Simulation summary

Crystal; Space group; System; Theory; Remark; Result
SiH2SiH2* → 2SiH2* step on Si-terminated Mo3Si(110) + 4.4 Cl/nm²; -; 1.35 nm² cell; r2SCAN+rVV10//rev-vdW-DF2; "the same calculation in rev-vdW-DF2 missed its lab check on clean surfaces' barriers; the barrier may be too high, as the path starts above the reactants' lowest state; no saddle was found on the path"; "forward barrier on the proposed reaction coordinate, measured from the adsorbed reactant 0.69 eV; energy at the proposed path's maximum minus that of the non-interacting adsorbed products 1.06 eV; highest energy along the proposed pathway minus the clean-surface value, both relative to the gas phase -0.39 eV"
HfZrO4; Pc; Sc on Hf's site, polar orthorhombic phase, Hf and Zr in alternate (001) planes, charge 0, spin 1/2, about C1 symmetry, nucleus: O with 2 Zr at 2.04 to 2.14 Å and 1 Hf at 2.15 Å, 2.77 Å from the atom with the most spin; HSE06; a lower, rearranged state exists; "¹⁷O isotropic hyperfine coupling constant -5.07 MHz; A_dip(¹⁷O) (A∥ = A_iso + 2A_dip) -4.36 MHz; electric quadrupole interaction constant eQV_zz/h of O-17 2.21 MHz; quadrupolar asymmetry parameter ηQ 0.75; Voronoi atomic spin population ρ 0.023 electrons; net s-electron spin within the atom's projector augmented-wave sphere 0.001 electrons"